DFT results

Within r²SCAN, triclinic ordered Al<sub>0.75</sub>Ga<sub>0.25</sub>O (space group P1) (+2.4% uniaxial strain along [001]) is found to have a static dielectric constant of 6.7. Pb5HgS6 (space group P-3m1) was studied in SevenNet-l3i5 (machine-learned potential), where its volume equals 26.1 Å³ per atom. Within WC, monoclinic ordered Sc<sub>0.5</sub>Al<sub>0.5</sub>N (space group C2/m) (remark: doubtful: it includes the strain energy of another functional's geometry) is found to have a formation energy of -1.89 eV per atom. Within HISS, monoclinic Au<sub>4</sub>MnHf (space group C2/m) (+1.5% shear strain between [010] and [100]) is found to have a calculated band gap of 0.00 eV. Within PBEsol0+SOC, trigonal InCdRbF<sub>6</sub> (space group P312) is found to have a calculated smallest direct gap of 7.230 eV. rhombohedral ordered MgSe<sub>0.5</sub>Te<sub>0.5</sub> (space group R-3m) was studied in LDA, where its volume equals 22.3 Å³ per atom. MgTi2O4 (space group Fd-3m) (+1% biaxial strain in the (110) plane) was studied in GFN1-xTB (tight binding) (remark: without LO-TO splitting), where its highest zone-center phonon equals 543 cm⁻¹. trigonal Al<sub>2</sub>InN<sub>3</sub> (space group P-3m1) (-0.8% uniaxial strain along [11-20]) was studied in HSE12, where its calculated band gap equals 4.26 eV. Within HSE06, cubic AlZnIrTi (space group F-43m) is found to have a calculated smallest direct gap of 1.420 eV. YTlSe3 (space group R3m) was studied in LDA, where its calculated band gap equals 0.48 eV. Within r²SCAN, orthorhombic AgCs<sub>3</sub>F<sub>4</sub> (space group Immm) is found to have a volume of 24.3 Å³ per atom. Within SevenNet-0 (machine-learned potential), orthorhombic La<sub>4</sub>O<sub>4</sub>TeS (space group Cmmm) is found to have a volume of 21.3 Å³ per atom.